Calculated properties

Calculations on C_i at the Σ5(210)[001] STGB in L1_2 Al3Sc (solute coverage 2.68 atoms/nm²) with r2SCAN yield a shortest C–Al interatomic distance of 2.01 Å, a shortest C–Sc interatomic distance of 2.25 Å and a grain boundary expansion relative to the clean boundary, measured along the boundary normal of 0.07 Å.